Computed values

According to r²SCAN, Rh3MgSc4 (P4/mmm, No. 123) has a ρλ product along the least favorable axis of 13.9 ×10⁻¹⁶ Ω m².